r2SCAN run on titanium-doped tetragonal-phase Hf0.5Zr0.5O2 (P42/nmc), doping level 12.5% of cation sites, in-plane lattice fixed to the polar phase's (111) plane at -2% biaxial strain, most stable orientation of this phase, one Hf14Zr14Ti4O64 special quasirandom structure (remark: not checked against measurements; the tetragonal cell is distorted, and is tetragonal only on average) finished: mean optical permittivity = 5.01
PBEsol run on Si,Ce-codoped polar orthorhombic ZrO2 (Pca2₁) with 3.12% Si and 3.12% Ce on the cation sites, σ = 0, single SQS configuration, Zr30SiCeO64 (remark: not checked against measurements) finished: mean optical permittivity = 5.55
HSE06 run on K-doped, O-deficient tetragonal Hf0.5Zr0.5O2 (P42/nmc) with K on 6.25% of cation sites and compensating vacancies on 4.69% of O sites, σ = 0, single SQS configuration, Hf15Zr15K2O61 (remark: not checked against measurements; the tetragonal cell is distorted, and is tetragonal only on average) finished: mean optical permittivity = 4.41
r2SCAN+rVV10 run on Al,V-codoped polar orthorhombic ZrO2 (Pca2₁) with 3.12% Al and 3.12% V on the cation sites, σ = 0, single SQS configuration, Zr30AlVO64 (remark: not checked against measurements) finished: mean optical permittivity = 5.10
LDA run on Pr-doped monoclinic Hf0.5Zr0.5O2 (P21/c) with Pr on 6.25% of cation sites and charge-compensating vacancies on 1.56% of O sites, σ = 0, single SQS configuration, Hf15Zr15Pr2O63 (remark: not checked against measurements) finished: mean optical permittivity = 5.09
r2SCAN run on (Al, P) co-doped monoclinic Hf0.5Zr0.5O2 (P21/c) with 6.25% Al and 6.25% P on the cation sites, σ = 0, single SQS configuration, Hf14Zr14Al2P2O64 (remark: not checked against measurements; a more distorted form of the stress-free monoclinic phase is lower) finished: mean optical permittivity = 4.46
r2SCAN run on polar orthorhombic (Pca21) ZrO2 with Ba on 3.12% of the cation sites and W on 3.12% of the cation sites, stress-free, one quasi-random Zr30BaWO64 cell (remark: not checked against measurements) finished: mean optical permittivity = 5.07
HSE06 run on P21/c ZrO2 with 12.5% Ce on the cation sublattice in a layered arrangement that sequentially fills neighboring cation planes normal to the polar-phase a axis, supercell of Zr28Ce4O64, σ_ij = 0 for all components (remark: not checked against measurements) finished: mean optical permittivity = 4.62
PBEsol run on (Ba, W) co-doped monoclinic HfO2 (P21/c) with 6.25% Ba and 6.25% W on the cation sites, σ = 0, single SQS configuration, Hf28Ba2W2O64 (remark: not checked against measurements) finished: mean optical permittivity = 5.06
LDA run on monoclinic (P21/c) HfO2 with Y on 3.12% of the cation sites and V on 3.12% of the cation sites, stress-free, one quasi-random Hf30YVO64 cell (remark: not checked against measurements) finished: mean optical permittivity = 5.16
HSE06 run on (Mg, Ta) co-doped monoclinic ZrO2 (P21/c) with 6.25% Mg and 12.5% Ta on the cation sites, σ = 0, single SQS configuration, Zr26Ta4Mg2O64 (remark: not checked against measurements) finished: mean optical permittivity = 4.51
PBEsol run on polar orthorhombic (Pca21) Hf0.5Zr0.5O2 with La on 6.25% of the cation sites and Cl on 3.12% of the anion sites, stress-free, one quasi-random Hf15Zr15La2O62Cl2 cell (remark: not checked against measurements) finished: mean optical permittivity = 5.37
HSE06 run on Sr,W-codoped polar orthorhombic Hf0.5Zr0.5O2 (Pca2₁) with 6.25% Sr and 6.25% W on the cation sites, σ = 0, single SQS configuration, Hf14Zr14Sr2W2O64 (remark: not checked against measurements) finished: mean optical permittivity = 4.58
HSE06 run on Al,H-codoped polar orthorhombic ZrO2 (Pca2₁) with Al on 6.25% of cation sites and H on 3.12% of anion sites, σ = 0, single SQS configuration, Zr30Al2O62H2 (remark: not checked against measurements) finished: mean optical permittivity = 4.64
PBEsol run on Mg-doped, O-deficient tetragonal Hf0.5Zr0.5O2 (P42/nmc) with Mg on 6.25% of cation sites and compensating vacancies on 3.12% of O sites, in-plane lattice fixed to the polar phase's (111) plane at -2% biaxial strain, most stable orientation of this phase, one Hf15Zr15Mg2O62 special quasirandom structure (remark: not checked against measurements; the tetragonal cell is distorted, and is tetragonal only on average) finished: mean optical permittivity = 5.15
PBEsol run on P21/c monoclinic phase of HfO2 with C dopants at 1.56% of anion sites and charge-neutralizing O vacancies at 1.56% of sites, supercell of Hf32CO62, σ_ij = 0 for all components (remark: not checked against measurements) finished: mean optical permittivity = 5.07